Computed values

At the DFT-HSE06 level, rhombohedral O6Sc3Y (R-3) shows a computed band gap of 5.91 eV.